Simulation summary

crystal, symmetry, case, method, remark, lowest optical phonon at the zone centre (negative if imaginary) [cm⁻¹]
F6 Fe1 Li1, "R-3, #148", lattice fixed to that of LiOsF6, PBEsol, -, 41.96
orthorhombic GeS, -, -, LDA, doubtful: it relaxed to a cell whose proportions differ from the given one's by over 8%, 55.07